Relaxed structures from a DFT study of C on O's site next to Ga on In's site in In2O3 (Ia-3)

They can include metastable forms and reference structures, such as a clean host or a free molecule. Learned potentials proposed many of the starting structures, and made any amorphous part.

A periodic cell (CGaIn63O95, charge +4), relaxed in HSE06:
160
Lattice="-10.1395 0 10.1395 -10.1395 0 -10.1395 0 -10.1395 -10.1395" pbc="T T T"
O -8.937 -9.033 -16.714
O -11.71 -8.942 -16.329
In -10.157 -7.6 -15.579
In -7.571 -9.827 -15.231
O -13.686 -8.954 -14.141
O -11.262 -6.648 -14.041
O -9.037 -8.565 -13.856
O -6.289 -9.019 -13.637
In -7.531 -7.478 -12.862
In -12.812 -7.577 -12.814
In -10.549 -4.977 -12.789
In -4.72 -10.127 -12.664
O -9.002 -6.332 -11.751
O -11.226 -8.958 -11.718
O -14.035 -8.582 -11.357
O -6.26 -6.652 -11.376
O -11.822 -6.213 -11.443
O -3.968 -8.563 -11.34
O -11.264 -3.525 -11.342
Ga -10.424 -7.377 -11.175
In -12.708 -9.837 -10.189
In -7.567 -5.403 -10.181
In -2.537 -9.798 -10.137
In -12.692 -4.707 -10.138
In -15.173 -7.584 -9.808
In -5.097 -7.622 -9.825
In -10.148 -2.545 -9.802
C -10.096 -7.62 -9.31
O -6.775 -8.922 -9.12
O -3.567 -6.255 -9.054
O -16.707 -8.948 -9.018
O -13.567 -6.292 -9.015
O -8.626 -4.045 -9.006
O -11.702 -1.199 -9.031
O -1.13 -8.577 -8.929
O -14.09 -3.52 -8.95
O -9.195 -6.924 -8.764
O -10.866 -8.404 -8.694
O -13.89 -9.013 -8.596
O -3.935 -9.024 -8.594
O -16.37 -6.185 -8.582
O -6.36 -6.23 -8.601
O -11.337 -3.959 -8.574
O -8.939 -1.166 -8.563
In -17.717 -7.597 -7.593
In -2.563 -7.606 -7.626
In -14.854 -5.059 -7.608
In -4.751 -5.065 -7.639
In -7.585 -2.553 -7.616
In -12.675 -2.533 -7.613
In -10.476 -0.01 -7.603
In -12.746 -7.596 -7.475
In -7.517 -7.637 -7.466
In -9.863 -4.971 -7.461
O -1.215 -6.176 -6.67
O -6.28 -3.978 -6.657
O -8.9 -9.045 -6.561
O -11.343 -6.198 -6.602
O -16.394 -3.97 -6.632
O -14.006 -1.136 -6.645
O -16.295 -8.587 -6.264
O -6.134 -8.632 -6.267
O -3.99 -6.632 -6.308
O -11.252 -1.574 -6.273
O -11.693 -8.967 -6.186
O -14.115 -6.604 -6.239
O -18.722 -6.28 -6.162
O -8.582 -6.245 -6.202
O -13.631 -3.878 -6.183
O -3.531 -3.858 -6.222
O -9.004 -3.472 -6.24
O -6.618 -1.211 -6.198
In -10.129 -7.612 -5.364
In -15.202 -2.55 -5.411
In -5.066 -2.537 -5.425
In -2.558 -5.39 -5.145
In -17.748 -4.707 -5.098
In -7.597 -4.713 -5.052
In -12.702 -0.348 -5.115
In -7.584 -9.841 -5.01
In -12.678 -5.396 -5.029
In -5.104 -7.578 -4.751
In -15.169 -7.623 -4.733
In -10.164 -2.551 -4.736
O -6.664 -6.267 -3.959
O -16.706 -6.217 -4.035
O -1.604 -3.848 -4.007
O -8.588 -1.195 -3.978
O -13.641 -8.936 -3.946
O -11.245 -6.623 -3.855
O -11.693 -3.877 -3.938
O -16.336 -3.492 -3.874
O -6.189 -3.488 -3.885
O -14.102 -1.571 -3.883
O -3.979 -1.553 -3.873
O -9.022 -8.59 -3.842
O -3.916 -6.135 -3.585
O -6.264 -9.012 -3.499
O -14.005 -6.188 -3.484
O -19.072 -3.985 -3.491
O -8.943 -3.911 -3.477
O -11.397 -1.121 -3.538
In -9.882 -0.068 -2.676
In -15.514 -5.025 -2.571
In -12.692 -2.559 -2.552
In -7.585 -2.501 -2.555
In -14.887 -0.025 -2.568
In -12.657 -7.59 -2.51
In -7.609 -7.608 -2.51
In -10.458 -5.061 -2.505
In -5.437 -5.051 -2.546
In -17.743 -2.526 -2.531
In -2.559 -2.518 -2.539
O -3.88 -3.962 -1.577
O -14.004 -3.95 -1.56
O -16.396 -1.122 -1.561
O -11.339 -9.012 -1.545
O -8.929 -6.185 -1.544
O -6.284 -1.087 -1.548
O -6.151 -6.623 -1.202
O -11.214 -3.436 -1.196
O -19.156 -1.586 -1.178
O -9.03 -1.264 -1.154
O -8.572 -8.952 -1.082
O -11.686 -6.234 -1.09
O -16.771 -3.889 -1.129
O -6.658 -3.835 -1.121
O -13.633 -1.203 -1.137
O -3.52 -1.193 -1.111
In -5.048 -2.555 -0.354
In -10.133 -7.602 -0.317
In -15.209 -2.531 -0.349
In -7.594 -5.407 0.003
In -12.664 -4.713 0.009
In -17.736 -0.343 0.011
In -7.519 -0.476 0.111
In -10.14 -2.491 0.352
O -8.579 -3.857 1.094
O -11.639 -1.033 1.148
O -9.002 -6.636 1.219
O -14.09 -3.484 1.18
O -16.325 -1.578 1.189
O -6.13 -1.606 1.235
O -11.338 -3.889 1.561
O -8.915 -1.158 1.619
In -9.808 -5.065 2.519
In -12.695 -2.512 2.524
In -15.527 -0.005 2.52
In -7.587 -2.585 2.566
In -5.388 -0.039 2.553
In -10.393 -0.114 2.714
O -14.002 -1.092 3.494
O -9.037 -3.514 3.88
O -11.279 -1.608 3.907
O -6.63 -1.211 3.965
In -12.69 -0.348 5.097
In -10.136 -2.532 5.427
O -8.589 -1.217 6.204
O -11.34 -1.117 6.65
In -9.808 -0.002 7.637

A periodic cell (CGaIn63O95, charge +2), relaxed in HSE06:
160
Lattice="-10.1395 0 10.1395 -10.1395 0 -10.1395 0 -10.1395 -10.1395" pbc="T T T"
O -8.933 -9.034 -16.802
O -11.708 -8.944 -16.333
In -10.137 -7.604 -15.583
In -7.598 -9.816 -15.256
O -13.673 -8.952 -14.124
O -9.036 -8.587 -14.013
O -11.258 -6.636 -14.041
O -6.247 -9.084 -13.695
In -12.775 -7.581 -12.783
In -10.522 -4.988 -12.761
In -7.55 -7.729 -12.638
O -11.271 -8.951 -11.715
O -9 -6.226 -11.71
O -14.057 -8.58 -11.351
O -11.778 -6.238 -11.405
O -3.972 -8.572 -11.335
O -6.212 -6.629 -11.31
O -11.264 -3.52 -11.33
Ga -10.328 -7.425 -11.176
In -12.693 -9.821 -10.192
In -7.583 -5.398 -10.172
In -2.539 -9.796 -10.137
In -12.69 -4.718 -10.139
In -15.175 -7.586 -9.808
In -5.086 -7.617 -9.792
In -10.148 -2.552 -9.795
C -10.113 -7.615 -9.292
O -16.703 -8.956 -9.042
O -6.692 -8.904 -8.993
O -13.58 -6.284 -9.001
O -3.558 -6.25 -9.032
O -8.633 -4.031 -8.983
O -11.703 -1.2 -9.027
O -1.127 -8.575 -8.938
O -14.105 -3.508 -8.947
O -10.913 -8.387 -8.688
O -9.244 -6.907 -8.702
O -13.892 -9.011 -8.59
O -3.9 -9.026 -8.58
O -16.373 -6.187 -8.59
O -6.372 -6.188 -8.561
O -11.352 -3.957 -8.563
O -8.941 -1.174 -8.572
In -17.722 -7.604 -7.62
In -2.551 -7.607 -7.614
In -14.869 -5.052 -7.605
In -4.748 -5.059 -7.621
In -7.588 -2.554 -7.612
In -12.69 -2.524 -7.607
In -10.482 -0.011 -7.611
In -12.762 -7.593 -7.457
In -7.507 -7.617 -7.439
In -9.875 -4.966 -7.445
O -1.202 -6.174 -6.667
O -8.904 -9.033 -6.552
O -11.362 -6.188 -6.583
O -16.406 -3.965 -6.634
O -6.276 -3.967 -6.639
O -14.018 -1.123 -6.639
O -16.3 -8.577 -6.294
O -3.979 -6.628 -6.29
O -11.258 -1.573 -6.264
O -11.69 -8.967 -6.184
O -6.133 -8.624 -6.221
O -14.143 -6.602 -6.222
O -18.709 -6.272 -6.195
O -8.591 -6.237 -6.175
O -13.641 -3.874 -6.18
O -3.52 -3.859 -6.211
O -9.011 -3.464 -6.231
O -6.617 -1.206 -6.211
In -10.138 -7.609 -5.36
In -15.214 -2.547 -5.409
In -5.069 -2.531 -5.419
In -2.542 -5.393 -5.126
In -17.739 -4.757 -5.069
In -12.682 -0.345 -5.093
In -7.578 -9.83 -5.009
In -12.702 -5.39 -5.016
In -7.599 -4.709 -5.039
In -15.227 -7.618 -4.707
In -5.086 -7.58 -4.727
In -10.153 -2.523 -4.709
O -13.63 -8.934 -3.951
O -6.655 -6.269 -3.953
O -1.59 -3.852 -3.991
O -8.566 -1.212 -3.987
O -11.259 -6.623 -3.85
O -16.802 -6.307 -3.91
O -11.699 -3.865 -3.941
O -16.329 -3.526 -3.875
O -6.181 -3.496 -3.879
O -14.096 -1.569 -3.88
O -3.952 -1.57 -3.881
O -9.025 -8.583 -3.837
O -3.901 -6.143 -3.559
O -6.264 -9.015 -3.478
O -14.025 -6.191 -3.484
O -19.074 -3.962 -3.504
O -8.948 -3.942 -3.484
O -11.355 -1.09 -3.498
In -14.88 -0.02 -2.556
In -9.783 -0.029 -2.607
In -12.674 -7.6 -2.513
In -7.608 -7.608 -2.508
In -15.559 -5.075 -2.541
In -10.473 -5.064 -2.507
In -5.427 -5.055 -2.536
In -17.74 -2.534 -2.537
In -12.682 -2.545 -2.542
In -7.596 -2.523 -2.538
In -2.548 -2.527 -2.532
In -4.712 -0.009 -2.536
O -11.338 -9.018 -1.551
O -8.939 -6.19 -1.551
O -14.024 -3.953 -1.568
O -3.875 -3.962 -1.564
O -16.397 -1.125 -1.57
O -6.259 -1.119 -1.577
O -6.158 -6.634 -1.201
O -11.25 -3.471 -1.186
O -19.159 -1.59 -1.181
O -9.029 -1.465 -1.192
O -8.573 -8.956 -1.083
O -11.702 -6.249 -1.091
O -16.79 -3.871 -1.115
O -6.644 -3.868 -1.118
O -13.636 -1.2 -1.127
O -3.502 -1.197 -1.111
In -15.211 -2.54 -0.355
In -10.139 -7.604 -0.325
In -5.077 -2.532 -0.346
In -7.599 -5.41 0
In -12.676 -4.714 0.004
In -17.736 -0.353 0.005
In -7.585 -0.284 -0.031
In -10.127 -2.502 0.343
O -8.576 -3.866 1.104
O -11.653 -1.042 1.149
O -9.008 -6.633 1.2
O -14.092 -3.485 1.186
O -16.324 -1.583 1.186
O -6.195 -1.539 1.175
O -11.335 -3.891 1.564
O -8.92 -1.112 1.574
In -9.794 -5.054 2.526
In -12.688 -2.509 2.522
In -7.588 -2.547 2.529
In -15.528 -0.002 2.518
In -5.411 -0.029 2.531
In -10.386 -0.107 2.694
O -14.001 -1.093 3.494
O -9.018 -3.505 3.878
O -11.27 -1.601 3.905
O -6.634 -1.208 3.964
In -12.681 -0.348 5.097
In -10.123 -2.536 5.42
O -8.577 -1.206 6.207
O -11.327 -1.121 6.648
In -9.804 -0.005 7.636

A periodic cell (CGaIn63O95, charge +4), relaxed in DD-r2SCAN (23.2% exact exchange):
160
Lattice="-10.079 0 10.079 -10.079 0 -10.079 0 -10.079 -10.079" pbc="T T T"
O -8.883 -8.983 -16.615
O -11.641 -8.887 -16.228
In -10.096 -7.558 -15.483
In -7.526 -9.771 -15.142
O -13.604 -8.899 -14.059
O -11.191 -6.612 -13.95
O -8.988 -8.511 -13.771
O -6.254 -8.971 -13.556
In -7.484 -7.437 -12.783
In -12.737 -7.532 -12.734
In -10.484 -4.951 -12.709
In -4.692 -10.07 -12.59
O -8.945 -6.295 -11.676
O -11.162 -8.911 -11.646
O -11.748 -6.183 -11.366
O -13.954 -8.532 -11.291
O -3.948 -8.513 -11.276
O -6.218 -6.611 -11.311
O -11.193 -3.505 -11.277
Ga -10.356 -7.343 -11.117
In -12.628 -9.778 -10.128
In -2.523 -9.741 -10.077
In -7.529 -5.372 -10.122
In -12.616 -4.684 -10.079
In -5.067 -7.574 -9.769
In -15.084 -7.542 -9.751
In -10.087 -2.531 -9.744
C -10.037 -7.577 -9.256
O -6.743 -8.858 -9.074
O -16.61 -8.894 -8.968
O -13.485 -6.261 -8.964
O -3.544 -6.221 -9.003
O -8.575 -4.014 -8.955
O -11.634 -1.196 -8.982
O -1.122 -8.526 -8.875
O -14.011 -3.501 -8.896
O -9.154 -6.867 -8.703
O -10.813 -8.35 -8.64
O -6.325 -6.186 -8.551
O -13.808 -8.967 -8.544
O -3.913 -8.973 -8.544
O -16.275 -6.148 -8.531
O -11.274 -3.941 -8.525
O -8.884 -1.156 -8.513
In -2.549 -7.562 -7.58
In -14.766 -5.032 -7.563
In -4.724 -5.035 -7.595
In -12.601 -2.52 -7.57
In -7.541 -2.54 -7.573
In -10.413 -0.01 -7.559
In -17.612 -7.554 -7.548
In -12.669 -7.557 -7.432
In -7.473 -7.586 -7.424
In -9.805 -4.945 -7.419
O -11.278 -6.163 -6.564
O -1.209 -6.139 -6.628
O -16.297 -3.951 -6.595
O -6.244 -3.958 -6.617
O -13.923 -1.128 -6.608
O -8.845 -8.989 -6.53
O -3.97 -6.594 -6.273
O -6.097 -8.581 -6.233
O -16.196 -8.538 -6.229
O -14.034 -6.567 -6.205
O -8.531 -6.209 -6.161
O -3.509 -3.836 -6.183
O -8.953 -3.451 -6.206
O -11.184 -1.565 -6.239
O -6.579 -1.207 -6.16
O -11.622 -8.917 -6.146
O -18.61 -6.247 -6.122
O -13.548 -3.855 -6.145
In -15.112 -2.537 -5.38
In -5.036 -2.524 -5.393
In -10.069 -7.568 -5.334
In -2.543 -5.358 -5.113
In -17.64 -4.681 -5.069
In -12.629 -0.347 -5.086
In -7.54 -9.782 -4.984
In -12.603 -5.366 -5.001
In -7.554 -4.685 -5.021
In -15.078 -7.579 -4.706
In -5.074 -7.534 -4.724
In -10.106 -2.537 -4.711
O -16.605 -6.184 -4.014
O -1.594 -3.826 -3.984
O -8.539 -1.19 -3.959
O -13.558 -8.884 -3.926
O -6.626 -6.232 -3.938
O -11.624 -3.854 -3.919
O -16.235 -3.473 -3.85
O -6.151 -3.466 -3.859
O -14.023 -1.563 -3.859
O -8.97 -8.541 -3.82
O -11.175 -6.586 -3.831
O -3.958 -1.548 -3.848
O -3.89 -6.095 -3.563
O -6.228 -8.961 -3.478
O -13.919 -6.152 -3.463
O -18.954 -3.968 -3.468
O -8.889 -3.891 -3.456
O -11.335 -1.114 -3.518
In -9.826 -0.07 -2.662
In -15.422 -4.998 -2.555
In -14.798 -0.025 -2.551
In -7.563 -7.564 -2.496
In -12.581 -7.548 -2.496
In -10.396 -5.033 -2.492
In -5.405 -5.021 -2.532
In -17.636 -2.512 -2.517
In -12.619 -2.547 -2.538
In -7.544 -2.487 -2.538
In -2.543 -2.506 -2.524
O -13.92 -3.932 -1.55
O -3.855 -3.944 -1.568
O -16.3 -1.113 -1.553
O -11.273 -8.964 -1.537
O -8.873 -6.146 -1.537
O -6.25 -1.077 -1.541
O -6.111 -6.585 -1.198
O -11.145 -3.416 -1.193
O -19.044 -1.578 -1.175
O -8.981 -1.262 -1.151
O -8.521 -8.897 -1.075
O -11.617 -6.202 -1.082
O -16.673 -3.865 -1.12
O -6.62 -3.811 -1.111
O -13.55 -1.199 -1.128
O -3.499 -1.19 -1.102
In -5.019 -2.541 -0.351
In -10.073 -7.558 -0.316
In -15.118 -2.518 -0.348
In -7.548 -5.377 0.003
In -12.588 -4.687 0.008
In -17.631 -0.341 0.011
In -7.478 -0.469 0.105
In -10.078 -2.478 0.348
O -8.527 -3.832 1.084
O -11.569 -1.033 1.139
O -8.952 -6.598 1.213
O -14.008 -3.464 1.174
O -16.225 -1.571 1.184
O -6.093 -1.593 1.226
O -11.27 -3.871 1.551
O -8.86 -1.146 1.607
In -9.75 -5.036 2.504
In -7.541 -2.57 2.548
In -12.618 -2.497 2.508
In -15.434 -0.007 2.503
In -5.358 -0.039 2.536
In -10.332 -0.114 2.696
O -13.917 -1.085 3.474
O -8.985 -3.494 3.854
O -11.21 -1.604 3.882
O -6.593 -1.207 3.942
In -12.613 -0.35 5.066
In -10.075 -2.521 5.394
O -8.537 -1.213 6.162
O -11.274 -1.111 6.611
In -9.75 -0.004 7.59

A periodic cell (CGaIn63O95, charge +2), relaxed in DD-r2SCAN (23.2% exact exchange):
160
Lattice="-10.079 0 10.079 -10.079 0 -10.079 0 -10.079 -10.079" pbc="T T T"
O -8.879 -8.982 -16.707
O -11.637 -8.888 -16.231
In -10.073 -7.559 -15.489
In -7.555 -9.756 -15.167
O -13.589 -8.897 -14.04
O -11.184 -6.598 -13.952
O -8.986 -8.539 -13.933
O -6.207 -9.042 -13.622
In -12.694 -7.536 -12.704
In -10.454 -4.962 -12.682
In -7.505 -7.735 -12.515
O -11.202 -8.902 -11.648
O -8.945 -6.178 -11.633
O -13.972 -8.528 -11.284
O -3.955 -8.523 -11.269
O -11.698 -6.211 -11.328
O -11.193 -3.501 -11.266
O -6.169 -6.588 -11.235
Ga -10.247 -7.393 -11.117
In -12.612 -9.758 -10.132
In -2.525 -9.739 -10.078
In -7.543 -5.368 -10.111
In -12.614 -4.695 -10.081
In -15.084 -7.542 -9.751
In -5.053 -7.57 -9.728
In -10.088 -2.539 -9.737
C -10.056 -7.571 -9.237
O -16.606 -8.901 -8.994
O -3.534 -6.214 -8.978
O -11.634 -1.196 -8.978
O -6.644 -8.842 -8.928
O -1.117 -8.524 -8.884
O -13.499 -6.251 -8.949
O -8.584 -4.003 -8.931
O -14.027 -3.487 -8.895
O -10.867 -8.334 -8.637
O -9.203 -6.857 -8.637
O -13.811 -8.963 -8.539
O -3.871 -8.975 -8.527
O -16.278 -6.149 -8.541
O -6.337 -6.141 -8.505
O -11.29 -3.939 -8.513
O -8.887 -1.164 -8.522
In -17.618 -7.559 -7.578
In -2.534 -7.561 -7.567
In -14.783 -5.023 -7.561
In -4.719 -5.027 -7.575
In -12.619 -2.509 -7.565
In -7.545 -2.54 -7.568
In -10.42 -0.012 -7.567
In -12.689 -7.551 -7.412
In -7.462 -7.565 -7.393
In -9.82 -4.939 -7.403
O -1.195 -6.135 -6.627
O -16.314 -3.943 -6.598
O -6.241 -3.945 -6.599
O -13.938 -1.114 -6.602
O -8.851 -8.976 -6.519
O -11.301 -6.151 -6.543
O -16.202 -8.524 -6.262
O -3.957 -6.589 -6.254
O -6.095 -8.572 -6.182
O -14.067 -6.564 -6.186
O -18.596 -6.236 -6.159
O -3.497 -3.833 -6.173
O -8.96 -3.441 -6.197
O -11.192 -1.565 -6.23
O -6.579 -1.199 -6.174
O -11.62 -8.914 -6.146
O -8.543 -6.199 -6.132
O -13.561 -3.849 -6.142
In -15.128 -2.532 -5.379
In -5.039 -2.515 -5.388
In -10.081 -7.564 -5.329
In -2.525 -5.36 -5.095
In -12.609 -0.344 -5.064
In -7.532 -9.77 -4.981
In -12.631 -5.36 -4.986
In -17.631 -4.737 -5.036
In -7.555 -4.68 -5.01
In -15.148 -7.571 -4.675
In -5.053 -7.536 -4.697
In -10.095 -2.508 -4.683
O -1.577 -3.83 -3.969
O -8.516 -1.208 -3.97
O -13.549 -8.879 -3.933
O -16.719 -6.286 -3.869
O -6.615 -6.233 -3.933
O -11.632 -3.842 -3.922
O -16.229 -3.51 -3.852
O -6.143 -3.474 -3.854
O -14.018 -1.561 -3.857
O -3.927 -1.565 -3.859
O -8.974 -8.532 -3.815
O -11.193 -6.585 -3.825
O -6.228 -8.963 -3.455
O -13.945 -6.153 -3.461
O -3.873 -6.103 -3.536
O -18.958 -3.941 -3.486
O -8.896 -3.923 -3.464
O -11.291 -1.081 -3.477
In -9.722 -0.031 -2.592
In -12.603 -7.556 -2.498
In -7.563 -7.562 -2.495
In -15.476 -5.054 -2.522
In -10.413 -5.034 -2.494
In -5.394 -5.024 -2.522
In -17.633 -2.52 -2.525
In -12.61 -2.532 -2.529
In -7.553 -2.51 -2.523
In -2.531 -2.515 -2.517
In -14.79 -0.019 -2.539
In -4.682 -0.014 -2.526
O -13.944 -3.934 -1.56
O -3.85 -3.942 -1.555
O -16.301 -1.116 -1.562
O -6.222 -1.114 -1.576
O -11.274 -8.968 -1.544
O -8.885 -6.15 -1.545
O -6.118 -6.597 -1.198
O -11.185 -3.452 -1.182
O -19.047 -1.582 -1.177
O -8.983 -1.475 -1.199
O -8.524 -8.901 -1.075
O -11.636 -6.216 -1.083
O -16.695 -3.845 -1.104
O -6.605 -3.846 -1.11
O -13.553 -1.193 -1.117
O -3.48 -1.194 -1.104
In -15.121 -2.526 -0.355
In -10.081 -7.558 -0.325
In -5.053 -2.513 -0.343
In -7.556 -0.236 -0.068
In -7.554 -5.378 -0.002
In -12.602 -4.686 0.004
In -17.632 -0.351 0.004
In -10.065 -2.485 0.336
O -8.525 -3.839 1.091
O -11.584 -1.04 1.137
O -8.959 -6.592 1.192
O -14.011 -3.463 1.18
O -16.225 -1.574 1.179
O -6.165 -1.517 1.156
O -8.864 -1.089 1.547
O -11.268 -3.87 1.553
In -9.735 -5.021 2.51
In -12.611 -2.493 2.505
In -7.543 -2.524 2.501
In -15.436 -0.002 2.501
In -5.385 -0.027 2.51
In -10.323 -0.104 2.67
O -13.916 -1.084 3.472
O -8.963 -3.481 3.849
O -11.199 -1.593 3.877
O -6.6 -1.203 3.938
In -12.604 -0.347 5.065
In -10.061 -2.523 5.384
O -8.524 -1.199 6.165
O -11.261 -1.114 6.607
In -9.747 -0.006 7.589

A periodic cell (CGaIn63O95, charge +4), relaxed in r2SCAN:
160
Lattice="-10.1569 0 10.1569 -10.1569 0 -10.1569 0 -10.1569 -10.1569" pbc="T T T"
O -8.952 -9.051 -16.751
O -11.732 -8.958 -16.357
In -10.174 -7.615 -15.608
In -7.586 -9.844 -15.26
O -13.709 -8.971 -14.167
O -11.28 -6.661 -14.066
O -9.055 -8.578 -13.893
O -6.3 -9.04 -13.659
In -7.546 -7.499 -12.879
In -12.829 -7.593 -12.835
In -10.563 -4.991 -12.809
In -4.727 -10.148 -12.686
O -9.017 -6.34 -11.774
O -11.249 -8.977 -11.745
O -11.836 -6.233 -11.454
O -14.06 -8.596 -11.376
O -3.977 -8.578 -11.361
O -6.269 -6.667 -11.395
O -11.281 -3.533 -11.363
Ga -10.432 -7.401 -11.196
In -12.725 -9.851 -10.207
In -2.542 -9.817 -10.154
In -7.589 -5.416 -10.2
In -12.712 -4.721 -10.157
In -15.199 -7.599 -9.826
In -5.106 -7.634 -9.842
In -10.164 -2.552 -9.819
C -10.11 -7.638 -9.331
O -6.789 -8.93 -9.132
O -3.571 -6.268 -9.071
O -11.724 -1.205 -9.05
O -16.739 -8.963 -9.037
O -13.587 -6.308 -9.03
O -8.64 -4.048 -9.021
O -14.117 -3.527 -8.966
O -1.132 -8.591 -8.945
O -9.217 -6.924 -8.777
O -10.894 -8.415 -8.711
O -13.917 -9.035 -8.609
O -3.942 -9.042 -8.608
O -16.399 -6.197 -8.596
O -6.371 -6.236 -8.614
O -11.359 -3.97 -8.589
O -8.954 -1.168 -8.578
In -4.76 -5.074 -7.653
In -17.748 -7.612 -7.607
In -2.569 -7.621 -7.639
In -14.879 -5.07 -7.622
In -7.599 -2.561 -7.632
In -12.699 -2.54 -7.628
In -10.494 -0.011 -7.618
In -12.768 -7.615 -7.489
In -7.53 -7.644 -7.477
In -9.881 -4.983 -7.474
O -1.217 -6.187 -6.685
O -6.291 -3.987 -6.667
O -14.033 -1.138 -6.661
O -8.915 -9.056 -6.58
O -11.365 -6.214 -6.615
O -16.422 -3.98 -6.647
O -16.323 -8.603 -6.276
O -6.144 -8.647 -6.276
O -3.999 -6.646 -6.319
O -9.02 -3.476 -6.252
O -11.272 -1.579 -6.287
O -11.713 -8.987 -6.195
O -14.143 -6.618 -6.25
O -18.753 -6.292 -6.174
O -8.597 -6.255 -6.208
O -13.652 -3.886 -6.194
O -3.535 -3.866 -6.232
O -6.632 -1.215 -6.21
In -10.147 -7.626 -5.374
In -15.229 -2.556 -5.423
In -5.076 -2.543 -5.435
In -2.561 -5.4 -5.153
In -17.778 -4.717 -5.108
In -7.612 -4.72 -5.058
In -12.726 -0.35 -5.126
In -7.597 -9.856 -5.021
In -12.702 -5.408 -5.039
In -5.112 -7.591 -4.757
In -15.196 -7.638 -4.74
In -10.185 -2.557 -4.746
O -13.662 -8.954 -3.954
O -6.678 -6.279 -3.966
O -16.738 -6.232 -4.042
O -1.608 -3.856 -4.014
O -8.604 -1.198 -3.989
O -11.264 -6.638 -3.861
O -11.716 -3.886 -3.947
O -16.364 -3.498 -3.882
O -6.201 -3.49 -3.889
O -14.129 -1.576 -3.891
O -3.987 -1.561 -3.878
O -9.037 -8.606 -3.849
O -3.92 -6.144 -3.588
O -6.275 -9.028 -3.502
O -14.029 -6.201 -3.488
O -19.102 -3.995 -3.496
O -8.961 -3.919 -3.482
O -11.421 -1.124 -3.545
In -9.899 -0.068 -2.685
In -5.446 -5.06 -2.551
In -15.544 -5.038 -2.574
In -12.717 -2.565 -2.558
In -7.604 -2.505 -2.556
In -14.911 -0.025 -2.571
In -12.679 -7.606 -2.514
In -7.622 -7.623 -2.514
In -10.478 -5.072 -2.511
In -17.772 -2.532 -2.536
In -2.562 -2.527 -2.543
O -14.03 -3.96 -1.563
O -3.885 -3.974 -1.58
O -16.425 -1.123 -1.566
O -6.297 -1.086 -1.552
O -11.36 -9.032 -1.55
O -8.944 -6.196 -1.55
O -6.16 -6.637 -1.205
O -11.235 -3.443 -1.201
O -19.19 -1.592 -1.182
O -9.05 -1.279 -1.162
O -8.586 -8.967 -1.084
O -11.708 -6.249 -1.091
O -16.804 -3.897 -1.13
O -6.671 -3.843 -1.122
O -13.654 -1.207 -1.138
O -3.525 -1.199 -1.112
In -5.059 -2.561 -0.354
In -15.236 -2.538 -0.351
In -10.151 -7.616 -0.319
In -7.606 -5.419 0.003
In -12.686 -4.722 0.009
In -17.768 -0.345 0.011
In -7.537 -0.468 0.104
In -10.158 -2.496 0.35
O -8.593 -3.863 1.093
O -9.019 -6.65 1.22
O -14.116 -3.49 1.182
O -16.351 -1.584 1.192
O -6.143 -1.608 1.233
O -11.66 -1.037 1.151
O -11.357 -3.897 1.565
O -8.93 -1.154 1.619
In -9.825 -5.074 2.522
In -12.717 -2.515 2.526
In -15.554 -0.007 2.523
In -7.6 -2.589 2.566
In -5.402 -0.039 2.554
In -10.412 -0.115 2.719
O -14.027 -1.095 3.501
O -9.054 -3.518 3.884
O -11.3 -1.617 3.914
O -6.646 -1.215 3.97
In -12.711 -0.353 5.106
In -10.153 -2.539 5.436
O -8.602 -1.22 6.213
O -11.36 -1.121 6.664
In -9.825 -0.004 7.65
